First-principles data

Within Stillinger-Weber (force field), Zn2SSe (P3m1) (at 2 GPa) is found to have an average volume per atom of 20.9 Å3/atom.
Within r2SCAN+D3(BJ)-ATM+SOC, Cs2SnCl4I2 (I4/mmm, tetragonal) is found to have a heat of formation of -1.66 eV/atom.
Within r2SCAN+SOC, Ta4ZrNbW2Co4 (Amm2, orthorhombic) (+0.75% biaxial strain in the (001) plane) is found to have a density of electronic states g(E) within roughly 0.4 eV on either side of the Fermi level of 0.871 states/eV per atom, an E_strained − E_unstrained of 1.609 meV per atom and a mean in-plane normal stress in the tension-positive convention of 2.136 GPa.
Within HSE06, orthorhombic lanthanum tantalate (+3% biaxial strain in the (100) plane) is found to have a calculated smallest direct gap of 5.392 eV, an E_strained − E_unstrained of 16.00 meV per atom and a mean in-plane normal stress in the tension-positive convention of 5.914 GPa.